With r2SCAN on r2SCAN+rVV10 geometries, we obtain for a B atom (bonded to 3 F, and to O of the surface) of intact adsorbed BF3 on β-Si3N4 (0001) facet functionalized with OH at 6.0/nm² and NH at 6.0/nm² (surface coverage 0.67 nm⁻²) (remark: the surface is metastable, as it has a lower form; a bond of the surface opens) a Bader charge on B in the ground state of 2.46 e, an atoms-in-molecules (AIM) charge on B with the core vacancy present and its charge counted of 2.34 e and an increase in the adsorbate's Bader electron population with the core hole (an overestimate of the charge transfer) of 0.40. With r2SCAN, we obtain for B migration by the interstitial mechanism in V2AlC in P63/mmc (at the highest saddle for diffusion within the (001) plane, B next to 4 Al and 2 V) a B Bader charge of -2.33 e and a B Bader volume of 17.1 Å3. Calculations on a B atom (in BCl2; bonded to 2 Cl, and to O of the surface) of reacted BCl3 (split into BCl2HO (with OH from the slab, with no bond to the surface) and Cl (on Ge)) on Ge(100)-(2×1) with one OH and one H coadsorbed on each dimer in a non-alternating arrangement along the row (surface coverage 0.78 nm⁻²) with r2SCAN on r2SCAN+rVV10 geometries (remark: other products may be lower; less sure, as electrons probably drifted into a level that the hole pulls down) yield an atoms-in-molecules (AIM) charge on B with the core vacancy present and its charge counted of 1.19 e and an increase in the adsorbate's Bader electron population with the core hole (an overestimate of the charge transfer) of 0.52. Calculations on B at a vacancy trap on the N sublattice of MoN in Pnma, #62 (B coordinated by 6 Mo) with r2SCAN yield a B Bader charge of -0.89 e and a B Bader volume of 8.7 Å3. With r2SCAN, we obtain for BAs in F-43m a QTAIM atomic charge of B surrounded by 4 As of 0.21 e and a QTAIM atomic charge of As surrounded by 4 B of -0.21 e. With r2SCAN, we obtain for interstitial B (B_i) in V in Im-3m, #229 (B at its preferred site, with 6 V in its coordination shell) (remark: run without spin, though r2SCAN would give the crystal moments) a B Bader charge of -1.62 e and a B Bader volume of 11.4 Å3. Calculations on B_In at the (111) CTB in InP in F-43m, #216 (rotation twin, q = 0) with r2SCAN (VASP) (remark: a relaxation didn't converge) yield a Bader charge on B at the site closest to the fault plane of 0.5 e, a minimum B–P separation for the site nearest the fault plane of 2.090 angstrom, a B off-site displacement (site nearest the fault plane) of 0.01 angstrom, a Bader charge of B far from the fault of 0.5 e, a shortest nearest-neighbour distance d(B–P) at a site remote from the fault of 2.085 angstrom and a B off-site displacement (far from the fault plane) of 0.01 angstrom.